the (111) body-centered cubic gold surface (16.2 Å thick film) was studied in PBE+D3(BJ), where its density of states N(E) averaged over approximately EF ± 0.2 eV equals 0.272 states/eV per atom.
A neutral Al-on-Ga antisite in ordered Ga0.25Al0.75As in P2/m, No. 10 (32-site supercell, all Δμ = 0 relative to the elemental phases) was studied in PBE, where its formation enthalpy equals -0.58 eV.
The (001) surface of α-cristobalite SiO2 in P41212 (8.9 Å film) was studied in PBE, where its average distance from each atom to its closest neighbor equals 1.596 Å, its vertical distance between the film's topmost and bottommost nuclei equals 8.128 Å and its shortest interatomic contact equals 1.527 Å.
Within PBEsol, an atomically thin sheet of GeP (germanium monophosphide) (remark: doubtful: it includes the strain energy of another functional's geometry) is found to have a ΔEf of 0.03 eV per atom.
Within r2SCAN+D4, KAgSb2S4 in C2, No. 5 is found to have a computed VBM–CBM gap of 1.15 eV.
Within PBEsol, SnSiO4 in P-421m is found to have a lattice parameter a of 4.477 Å, a c of 5.937 Å, a D_calc of 5.884 g/cm³, an average distance from each atom to its closest neighbor of 1.839 Å and a shortest interatomic contact of 1.802 Å.
Within SevenNet-0 (machine-learned potential), the (001) surface of Fe2Pt3Ni in P2/m (19.8 Å film) is found to have a γ_surf of 1.31 J/m².
ScIn3O6 in Pc, No. 7 was studied in r²SCAN, where its D_calc equals 6.626 g/cm³, its average distance from each atom to its closest neighbor equals 2.121 Å, its lattice parameter a equals 5.481 Å, its b-axis length equals 5.589 Å, its c equals 9.642 Å and its β (conventional cell) equals 124.5 °.
A neutral Al vacancy in MgCu2-type cerium dialuminide (24-atom supercell) was studied in PBEsol, where its average outward movement of the atoms coordinating the defect site equals -0.039 Å and its maximum change in position of a host atom equals 0.092 Å.
Within PET-OMat-S (machine-learned potential), Sc2AlN3 in C2/c, No. 15 is found to have an average volume per atom of 10.6 Å^3/atom.
Ge at the Ti position in rutile titanium(IV) oxide in P4_2/mnm, No. 136 (substitution level 1/8) was studied in PBEsol, where its lattice parameter a equals 4.575 Å, its c equals 2.938 Å, its ⟨dNN⟩ (dopant site, 6-fold coordination) equals 1.913 Å and its relative change in mean atomic volume equals -0.987 %.
Within MACE-MPA-0 (machine-learned potential), a neutral O interstitial in ZnSnN2 in P-6m2 (32-atom cell, from the pure elements) is found to have a formation enthalpy of 0.16 eV.